Simulation summary

1. Sc2ZrPd3 (space group P4/mmm), neutral Zr vacancy, 24-atom cell, from the pure elements: N12 (remark: doubtful: it includes the strain energy of another functional's geometry) E_f 2.27 eV